Simulation summary

amorphous Ga-Zn oxide (Ga:Zn = 1:5), O atom (neighbours Ga at 1.85 Å (which has 3 O), Zn at 2.00 Å (4 O), Zn at 2.02 Å (4 O), Zn at 2.30 Å (4 O); 2.56 Å from the defect) at an O vacancy holding one H (charge +1; as H on metal; the missing O was bonded to 1 Ga and 3 Zn; nearest metals Ga at 1.7 Å, Zn at 2.0 Å, Zn at 2.3 Å, Zn at 2.4 Å and Zn at 3.4 Å) by HSE06 on r2SCAN geometries (remark: such values missed their lab check; a learned potential made the glass) → ¹⁷O quadrupole coupling C_Q (eQV_zz/h) -3.28 MHz, quadrupolar asymmetry parameter η_Q 0.60
V_As near the HfO₂/GaAs(001) interface (Ga-terminated GaAs), 4.7 Å deep in GaAs, measured from interface 1 (upper cation-terminated (001) face of GaAs against HfO₂), 4 Ga neighbours by HISS (remark: one site in one model; not converged with the cell's size; the same calculation in HSE06 missed its lab check) → effective correlation energy U_eff at charge state 0 -0.01 eV